Simulation summary

Compound & Symmetry & Functional & Remark & MgCd3S3Se–MgZn3S3Se mixing energy (Cm endmembers as reference) [meV per atom] \\
\hline
MgZnCd2S3Se & Cm, No. 8 & HSE06 hybrid DFT & doubtful: it includes the strain energy of another functional's geometry & -0.326 \\